r²SCAN+rVV10 gives the etch step F(g) → F (on the site's own Ge), with the surface's Ge-Ge parted (the first reaction of F• near the Ge-Ge back bond of (*Ge)(*GeF)GeF2; once the site has reacted with 1 F2) on Ge(110) with a full layer of F, one on each top Ge atom (1.36 nm^2 surface supercell) a bond length of the newly formed Ge–F bond in the product state of 1.72 Å.